Formula, Space group, Case, Functional, Result
HfPtGe2, "Pmn21, orthorhombic", "(010) facet, 11.5 Å film", optB86b-vdW, density of states within about 0.2 eV of the Fermi energy 0.539 states/eV per atom
SbSeI, "Pnma, orthorhombic", "sulfur replacing iodine, 1 in 8", r2SCANh, calculated E_gap (HOMO-LUMO) 0.000 eV
Hf3TiO8, "Fmm2, orthorhombic", "lanthanum replacing hafnium (8-fold site), 1 in 6", PBE, calculated widest DOS gap near the Fermi level E_F 3.476 eV; calculated E_gap (HOMO-LUMO) 0.000 eV
Ti2SnSiO8, I-4m2, -, SevenNet-0+D3(BJ) (machine-learned potential), highest Γ-point phonon frequency of the simulation cell 920.9 cm⁻¹